Computed values

- Na₇LiO₄ (#12): DFT (PBEsol) lowest optical phonon at the zone centre (negative if imaginary) -112.3 cm⁻¹